First-principles data

Formula  System  Method  Remark  Result
amorphous HfO2 with 6.7×10¹⁴ OH/cm²  reaction O-H* + HfCp2Me2 → O-Hf(C5H5)2Me* + CH4 (HfCp2Me2 = bis(cyclopentadienyl)dimethylhafnium) at a full inhibitor layer of bis(dimethylamino)dimethylsilane (bound by SiMe2(NMe2)2 + H* → SiC4H12N* + C2H7N; 1.7 per nm²), less one molecule per cell,, 1.19 nm² cell, gas at 10 Pa  transition-state theory on ωB97M-V//r2SCAN+rVV10  not checked against measurements; one patch of a glass that a learned potential made; with estimated vibrations  k_B T² d ln k/dT for the reaction from the adsorbed state at 250 °C 1.15 eV; lg(k/s⁻¹) for the reaction starting from the adsorbed state, 250 °C -0.3; log10 of the rate constant of the reverse reaction in s⁻¹ at 250 °C -12.9; Arrhenius activation energy for product desorption into the gas phase at 250 °C 0.16 eV; log10 of the rate coefficient for desorption of the gaseous product in s⁻¹ at 250 °C 11.4; decadic logarithm of the reaction probability per incident molecule at 250 °C -6.6
sinoite (disilicon dinitride oxide)  Fe_i defect, with the pure elements as reservoirs  rev-vdW-DF2 with HSE06 band edges  a lower state may be missing; not checked against measurements  defect formation enthalpy with the Fermi energy at midgap 3.66 eV; equilibrium charge state for a mid-gap Fermi level 1 e